Calculated properties

monoclinic Ge5Te6 (space group C2/m, #12), In_Ge (site 2 of 3), substitution level 1/15 by r²SCAN -> DOS near E_F (about ±0.4 eV) 0.410 states/eV per atom
tetragonal Fe4CoPdNi2 (space group I4mm, #107) by r²SCAN -> total magnetic moment per atom 1.92 μB/atom
tetragonal Sr4Mg3Al (space group P4/mmm, #123), Sr_Mg^{0} (8-fold site), 32-atom simulation cell by MS-B86bl -> DOS near E_F (about ±0.4 eV) 0.782 states/eV per atom
orthorhombic Ba3SrSe3Te (space group Immm, #71) by HSE -> bulk modulus B 37 GPa
monoclinic GeSi13 (space group Cm, #8), Ge_i^{0}, 28-site supercell, μ_Ge at the Ge-rich limit by PET-OMAD-S (machine-learned potential) -> ΔE_f 3.53 eV
monoclinic Mg5In2Sn2 (space group C2/m, #12), (001) face, 12.4 Å slab by GGA-PBEsol -> DOS near E_F (about ±0.2 eV) 0.406 states/eV per atom
tetragonal FeGa3 (space group P4_2/mnm, #136), Ru_Fe, substitution level 1/8 by r²SCAN -> ΔE_sub -1.16 eV
rhombohedral Mo3WCr9 (space group R3m, #160) by r²SCAN -> mean atomic volume 12.9 A^3/atom
Zr2CoS4 (space group Cm), (010) surface, 5.4 Å film by HSE -> total magnetic moment per atom 0.26 μB/atom
Hf4Zn (space group Fmmm) by GGA-PBEsol -> mean atomic volume 19.9 A^3/atom
tetragonal ScMnPt2 (space group I4/mmm, #139) by PBEsol+DMFT -> largest persistent d-electron local moment in the paramagnet 3.878 Bohr magnetons, max. d-shell μ_inst 3.975 Bohr magnetons
triclinic TlC4O2F2 (space group P-1, #2), In_Tl, substitution level 1/4 by GGA-PBEsol -> lattice constant a 3.752 angstrom, unit cell dimension b 6.894 angstrom, lattice parameter c 10.15 angstrom, mean distance between the dopant and its 10 nearest neighbours 2.993 angstrom, per-atom volume change ΔV/V_0 -0.210 %